## orthorhombic CoIrO8Sc2 (space group Cmmm), 600 K
r2SCAN+U results
median mean free path of heat-carrying phonons: 12 nm
median heat-carrier speed: 3.5 km/s
median lifetime of heat-carrying phonons: 3.3 ps

## trigonal INaNiO6 (space group P312), 600 K
r²SCAN results
median mean free path of heat-carrying phonons: 17 nm
median heat-carrier speed: 3.5 km/s
median lifetime of heat-carrying phonons: 4.9 ps

## rhombohedral HfSe2 (space group R-3m), 300 K
r2SCAN+rVV10 results
median mean free path of heat-carrying phonons: 85 nm
median heat-carrier speed: 2.5 km/s
median lifetime of heat-carrying phonons: 28 ps

## orthorhombic B2BeC2 (space group Pmmn), 300 K
r²SCAN results
median mean free path of heat-carrying phonons: 180 nm
median heat-carrier speed: 9.4 km/s
median lifetime of heat-carrying phonons: 17 ps

## infinite-layer CaCuO2, 600 K
r²SCAN results
median mean free path of heat-carrying phonons: 3.9 nm
median heat-carrier speed: 4.0 km/s
median lifetime of heat-carrying phonons: 1.1 ps

## cubic Cu3Er3Sb4 (space group I-43d), 300 K
r²SCAN results
median mean free path of heat-carrying phonons: 33 nm
median heat-carrier speed: 2.2 km/s
median lifetime of heat-carrying phonons: 16 ps

## monoclinic Ge3S2Se (space group P21/m), 300 K
r2SCAN+rVV10 results
median mean free path of heat-carrying phonons: 10 nm
median heat-carrier speed: 1.7 km/s
median lifetime of heat-carrying phonons: 5.5 ps

## rhombohedral Al3B4LaO12 (space group R32), 600 K
r²SCAN results
median mean free path of heat-carrying phonons: 8.2 nm
median heat-carrier speed: 3.3 km/s
median lifetime of heat-carrying phonons: 2.5 ps

## cubic Ho2O3 (space group Ia-3), 600 K
r²SCAN results
median mean free path of heat-carrying phonons: 69 nm
median heat-carrier speed: 2.6 km/s
median lifetime of heat-carrying phonons: 22 ps

## monoclinic O4PPr, 600 K
r²SCAN results
median mean free path of heat-carrying phonons: 9.8 nm
median heat-carrier speed: 2.8 km/s
median lifetime of heat-carrying phonons: 3.0 ps

## tetragonal Ag2CuTaTe4 (space group P-42m), 300 K
r2SCAN+rVV10 results
median mean free path of heat-carrying phonons: 120 nm
median heat-carrier speed: 1.3 km/s
median lifetime of heat-carrying phonons: 86 ps

## hexagonal CaMgSn (space group P-62m), 600 K
r²SCAN results
median mean free path of heat-carrying phonons: 22 nm
median heat-carrier speed: 2.7 km/s
median lifetime of heat-carrying phonons: 6.7 ps

## monoclinic O4TaTb (space group P2/c), 300 K
r²SCAN results
median mean free path of heat-carrying phonons: 32 nm
median heat-carrier speed: 2.8 km/s
median lifetime of heat-carrying phonons: 11 ps

## B20 CoSi (space group P213), at 600 K
r²SCAN results
median mean free path of heat-carrying phonons: 12 nm
median heat-carrier speed: 4.0 km/s
median lifetime of heat-carrying phonons: 3.0 ps

## cubic CoF2 (space group Pa-3), 300 K
r2SCAN+U results
median mean free path of heat-carrying phonons: 13 nm
median heat-carrier speed: 2.9 km/s
median lifetime of heat-carrying phonons: 4.0 ps

## normal spinel Ga2MnO4, 300 K
r2SCAN+U results
median mean free path of heat-carrying phonons: 110 nm
median heat-carrier speed: 3.6 km/s
median lifetime of heat-carrying phonons: 24 ps

## tetragonal BFe3 (space group I-4), 300 K
r²SCAN results
median mean free path of heat-carrying phonons: 44 nm
median heat-carrier speed: 3.5 km/s
median lifetime of heat-carrying phonons: 11 ps

## spiroffite-type Co2O8Te3, 600 K
r2SCAN+U results
median mean free path of heat-carrying phonons: 10 nm
median heat-carrier speed: 2.1 km/s
median lifetime of heat-carrying phonons: 4.3 ps

## monoclinic AuF6Zn (space group P21/c), 300 K
r²SCAN results
median mean free path of heat-carrying phonons: 17 nm
median heat-carrier speed: 2.3 km/s
median lifetime of heat-carrying phonons: 7.0 ps

## Cu3NbSeS3 (space group R3m), at 300 K
r²SCAN results
median mean free path of heat-carrying phonons: 79 nm
median heat-carrier speed: 2.3 km/s
median lifetime of heat-carrying phonons: 32 ps

## tetragonal AlBCu2S4 (space group I-4), 600 K
r²SCAN results
median mean free path of heat-carrying phonons: 73 nm
median heat-carrier speed: 3.3 km/s
median lifetime of heat-carrying phonons: 22 ps

## tetragonal CuFeO3SSr2 (space group P4/nmm), 300 K
r²SCAN results
median mean free path of heat-carrying phonons: 5.1 nm
median heat-carrier speed: 2.6 km/s
median lifetime of heat-carrying phonons: 2.6 ps

## orthorhombic CaO7Ti2Zn2 (space group Imm2), 300 K
r²SCAN results
median mean free path of heat-carrying phonons: 22 nm
median heat-carrier speed: 3.2 km/s
median lifetime of heat-carrying phonons: 6.4 ps

## orthorhombic GaH5Sr (space group Pnma), 300 K
r²SCAN results
median mean free path of heat-carrying phonons: 8.4 nm
median heat-carrier speed: 2.0 km/s
median lifetime of heat-carrying phonons: 4.7 ps